Calculated properties

Calculations on one O atom on free-standing monolayer 1H-WSe2 with one Se vacancy in the upper face with rev-vdW-DF2 on r2SCAN+rVV10 geometries (remark: barely checked against measurements; a lower site may be missing) yield an energy required to remove the atom from its most stable site to the free-atom state of 7.58 eV, an energy relative to ½ O2, at its deepest site of -4.52 eV and an energy relative to an adatom on the pristine sheet, at its deepest site of -4.87 eV.
With r2SCAN+rVV10, we obtain for the band of the antisymmetric Hf-O stretch of O bonded to two Al and Hf (mixed with the bend of OH bonded to two Al; skeletal bend at Al bonded to six O; the lower in wavenumber of 2 such; one mode per cell) at the reacting site after the step O-H* + (O)2HfCl2* → (O)3HfCl* + HCl (earlier: HfCl4 binds at O-H and loses Cl as HCl, then the grafted group loses Cl as HCl to another O-H) on hydroxylated (0001) surface of α-Al2O3 at a bridging OH coverage of 15.3 nm⁻² (in-plane cell area of 1.4 nm²) (remark: such values missed their lab check in r2SCAN+rVV10; the product may have lower forms; less sure, as it couples to atoms that were held) a ν̃_harm of 759 1/cm.
Calculations on an O atom (neighbours In at 2.12 Å (which has 5 O), In at 2.13 Å (5 O), In at 2.18 Å (5 O)) in amorphous ternary oxide containing indium and zinc in a mole ratio of 2 to 1 (quenched structure 5, no defects, broadening of 1 eV, energy axis shifted so the ZnO peak matches experiment) with r2SCAN with a full core hole (remark: such values missed their lab check; a learned potential made the glass) yield an O K-edge XANES onset energy at σ = 0.25 Mb of 531.56 eV, a center of gravity of the O K-edge absorption from 528 to 548 eV of 538.06 eV, a 1st peak energy in O K-XANES (of 2 peaks) of 533.1 eV and an O K-edge XAS peak position (peak 2 of 2) of 536.0 eV.
With r2SCAN with HSE06 band edges, we obtain for substitutional nickel on the aluminum site (Ni_Al) in ordered In0.5Al0.5P in P-4m2 (growth conditions chosen to minimise the dopant's formation energy, chemical potentials of -0.66 eV (Ni) and -1.19 eV (Al) referenced to the elements) (remark: not checked against measurements) a defect formation energy at the valence band maximum (q = +1) of 1.66 eV, a defect formation energy at the valence band maximum (q = 0) of 1.86 eV, a defect formation energy at the valence band maximum (q = -1) of 2.57 eV, a defect formation energy at the valence band maximum (q = -2) of 4.31 eV and a defect formation energy at mid-gap of 1.43 eV.
Calculations on the oxygen-nitrogen pair (O_P–N_P) in cubic GaP (charge 0, spin 1/2, about Cs symmetry, nucleus: N with 4 Ga at 2.02 to 2.05 Å, part of the defect, 2.05 Å from the atom with the most spin) with DD-PBE0 on HSE06 geometries yield an isotropic hyperfine parameter A_iso of ¹⁴N of 36.5 MHz, an axial part b of the ¹⁴N hyperfine interaction (A∥ = a_iso + 2b) of 3.07 MHz, a CQ(¹⁴N) of -0.34 MHz and a local spin population from Voronoi analysis of 0.077 electrons.
Calculations on a Zn atom (bonded to 5 O; 3.96 Å from the defect) at interstitial H (charge -1; as H on metal; nearest metals Zn at 1.6 Å, Zn at 1.7 Å, In at 3.3 Å, Zn at 3.5 Å and In at 3.6 Å) in amorphous ternary oxide containing indium and zinc in a mole ratio of 1 to 1 with HSE06 on r2SCAN geometries (remark: such values missed their lab check; a learned potential made the glass; usually not the lowest form at this charge; the sign means little, as η is near 1) yield a ⁶⁷Zn quadrupole coupling constant (C_Q) of -19.0 MHz.
With r²SCAN, we obtain for an O atom (bonded to 3 Ga; to 2 Ga without the defect; 3.98 Å from the defect) at an O vacancy holding two H (charge +2; as one H on metal and a hydroxyl; the missing O was bonded to 1 In and 2 Ga; nearest metals Ga at 1.8 Å, Ga at 1.9 Å, In at 2.5 Å, Ga at 3.2 Å and Ga at 3.6 Å) in amorphous ternary oxide containing indium and gallium in a mole ratio of 1 to 5 (remark: such values missed their lab check; a learned potential made the glass) a ¹⁷O NMR quadrupolar coupling parameter C_Q of 5.67 MHz and a η (EFG) of 0.13.
With r2SCAN+rVV10, we obtain for the reaction OMe* + H* → MeOH (ligand's removal by adsorbed hydrogen; following MeOH → OMe* + H*) on adsorbate-free Ta(110) (A = 1.23 nm² per surface cell) a transition-state interatomic distance of the H–O bond made in the reaction of 1.07 Å, a TS bond length r(H–Ta), shortest of 3 bonds broken in the reaction of 2.35 Å, a length of the longest of 3 scissile H–Ta bonds in the TS geometry of 2.80 Å, a TS bond length r(O–Ta), shortest of 3 bonds broken in the reaction of 2.29 Å, a length of the longest of 3 scissile O–Ta bonds in the TS geometry of 3.68 Å and a lower bound on ν_imag at the transition state of 204 1/cm.
Calculations on the sulfur-boron pair (S_Ge–B_Ge) in diamond-cubic Ge (total spin moment of 0 μB in the +1 charge state and 1 μB in the 0 charge state) with HSE06 yield a (1+/0) charge transition level above the VBM of 0.39 eV and a (1+/0) charge transition level below the CBM of 0.40 eV.
Calculations on an N atom (in C6H18N3Sn; bonded to 2 C and Sn, and to Ti of the surface; one of 3 alike) of the adsorbed product of the step Sn(NMe2)4 → Sn(NMe2)3* + NMe2* on bare TiN(100) (coverage 0.86 per nm²) with PBEsol ΔSCF on r2SCAN+rVV10 geometries (remark: its lab check passed, but had no case like this; the product may have lower forms; the hole is probably overscreened in this small cell) yield a binding energy of the N 1s photoemission line (zero at the Fermi level, calibrated using one measured line) of 399.19 eV and a XPS chemical shift of N 1s from the substrate component of 1.75 eV.
Calculations on substitutional tungsten on the hafnium site (W_Hf) in ordered Hf0.5Zr0.5O2 in Pc (polar o-phase, alternating Hf and Zr (001) layers, charge state 0, total spin S = 1, near-C1 point symmetry) with HSE06 yield a spin population summed over all Hf atoms of 0.02 electrons, a spin population summed over all O atoms of 0.41 electrons, a spin population summed over all W atoms of 1.52 electrons and a spin population summed over all Zr atoms of 0.05 electrons.
Calculations on sulfur segregated at the Ir(111)∥N-terminated wz-AlN(000-1) coincidence interface (interfacial solute density of one atom per 0.77 nm², 4:3 surface cells in coincidence at 30°, AlN side strained by 1% and 1%) with RPBE (remark: not checked against measurements; an idealized interface, with no sites tried inside the AlN) yield an energy change on moving the solute from a substitutional site in bulk Ir to the most stable segregation site of -2.12 eV.
Calculations on the dissociation of adsorbed BH3 into adsorbed BH2 and H on B-precovered Ir(211) (3.7 B atoms per nm²) (in-plane cell area 1.09 nm²) with rev-vdW-DF2 (remark: not checked against measurements; a bond is so stretched that an adsorbate may be little more than its pieces; an adsorbed state may be short-lived) yield a reaction energy with each species adsorbed separately of 0.19 eV.
Calculations on the reaction of adsorbed MoBr4 with adsorbed SiI3 to adsorbed MoBr3 and adsorbed SiBrI3 on Si-terminated hexagonal MoSi2(10-11) with harmonic transition-state theory on optB88-vdW//rev-vdW-DF2 (remark: the same calculation in rev-vdW-DF2 missed its lab check on barriers; the surface itself rearranges; close to its periodic image, so may depend on the cell's size; the path's real top is probably higher; only an estimate, as no saddle converged; further bonds break past the saddle) yield a log10 of the reverse rate coefficient in s⁻¹ per surface site at 300 °C, for unit coverages of the reacting species of 11.1.
With ωB97M-V/SMD//B3LYP-D4, we obtain for the rupture of the Si–N linkage upon H2PO4⁻ attack on Si(OH)F2–NHSiH3 (a molecular model of silicon nitride) in aqueous media (3 additional explicit water molecules, 1 M etchant, associative mechanism) (remark: this method missed its lab check; the change with temperature is unreliable; ωB97M-V's Si-N barriers are far below those from measured etch rates) a free energy of activation ΔG_act (80 °C, max. rise from reactants or any prior minimum) of 33.6 kJ mol⁻¹, a log10 of the pseudo-first-order Eyring rate constant per bond in s⁻¹ at 80 °C and 1 mol/L etchant of 7.9, a free energy of activation ΔG_act (160 °C, max. rise from reactants or any prior minimum) of 50.9 kJ mol⁻¹ and a log10 of the pseudo-first-order Eyring rate constant per bond in s⁻¹ at 160 °C and 1 mol/L etchant of 6.8.
With r²SCAN, we obtain for the zirconium-nitrogen pair (Zr_Ga–N_O) in beta-Ga2O3 in C2/m (charge 0, on the O site with 4 Ga at 1.87 to 2.07 Å and the Ga site with 6 O at 1.94 to 2.07 Å, atom: Zr with 5 O at 2.02 to 2.23 Å and 1 N at 2.11 Å, part of the defect) a ground-state Bader charge of Zr of 2.63 e.
With r2SCAN on HSE06 geometries, we obtain for the silicon-nitrogen pair (Si_C–N_C) in 4H-SiC (4H polytype, charge 0, spin 1/2, on the hexagonal site of C and the quasi-cubic site of C, about Cs symmetry, nucleus: C with 4 Si at 1.85 to 1.89 Å, 1.87 Å from the atom with the most spin, mean of 2 alike) (remark: this charge is never the stable one; in a test radical the isotropic part was over 25% off the all-electron value) an isotropic HFCC for ¹³C of 30.0 MHz and a dipolar ¹³C hyperfine coupling constant T (A∥ = a_iso + 2T) of 2.47 MHz.
With PBEsol ΔSCF on r2SCAN+rVV10 geometries, we obtain for an O atom (in ClMoO2; bonded to Mo, and to Ag of the surface) of the adsorbed product of the step MoO2Cl2 → MoO2Cl* + Cl* on clean (111) surface of silver (areal coverage of 0.87 per square nanometer) (remark: its lab check passed, but had no case like this; the product may have lower forms) a binding energy of the O 1s photoemission line (zero at the Fermi level, calibrated using one measured line) of 530.16 eV.
Calculations on CdS in P63mc (wurtzite structure, in tension along [10-10], other stresses relaxed) with r²SCAN yield a stored elastic energy at 1% elongation of 0.4 meV/atom, a stored elastic energy at 2.5% elongation of 2.5 meV/atom, a stored elastic energy at 5% elongation of 9.9 meV/atom, a stored elastic energy at 7.5% elongation of 22.4 meV/atom, a stored elastic energy at 10% elongation of 39.8 meV/atom and a stored elastic energy at 12.5% elongation of 61.8 meV/atom.
With RPBE//rev-vdW-DF2, we obtain for the reaction Rh(acac)(cod)* → Rh(cod)* + acac* on Rh(111) precovered with 15.9 Zn per nm² (1.57 nm² cell, acac: acetylacetonate, cod: 1,5-cyclooctadiene) a transition-state energy relative to the gas-phase reactant of 1.62 eV.
With HSE06 on r2SCAN geometries, we obtain for a Zn atom (bonded to 5 O; 2.58 Å from the defect) at interstitial H (charge -1; as a hydroxyl; nearest metals In at 2.3 Å, In at 2.5 Å, Zn at 2.5 Å, Zn at 2.6 Å and Zn at 2.7 Å) in a-InGaZnO (In:Ga:Zn = 2:1:3) (remark: such values missed their lab check; a learned potential made the glass; metals trap two of the electrons, and in HSE06 such forms are almost never as stable as charge +1; the sign means little, as η is near 1) a ⁶⁷Zn quadrupole coupling constant (C_Q) of 21.7 MHz.
Calculations on the gas-phase dissociative ionization e⁻ + CoCp(CO)(CNMe) → Co(CO)(CNMe)⁺ + Cp + 2 e⁻ (CNMe: methyl isocyanide) with ωB97M-V//ωB97X-D3(BJ) (remark: not checked against measurements) yield a thermochemical threshold at 0 K of 8.78 eV.
Calculations on Nb_i in amorphous W36Si14N50 (starting positions at the largest voids, after relaxation, mean over sites) with RPBE on r2SCAN geometries (remark: not checked against measurements; a learned potential made the glass) yield a solution energy with bulk niobium as the reference state of -0.63 eV.
Calculations on an O atom (bonded to 4 In; 2.79 Å from the defect) at interstitial H (charge +1; as a hydroxyl; nearest metals Ga at 2.4 Å, Ga at 2.7 Å, In at 2.8 Å, In at 2.8 Å and In at 2.8 Å) in amorphous ternary oxide containing indium and gallium in a mole ratio of 1 to 1 with r²SCAN (remark: such values missed their lab check; a learned potential made the glass) yield a ¹⁷O NMR quadrupolar coupling parameter C_Q of 1.30 MHz and a η (EFG) of 0.67.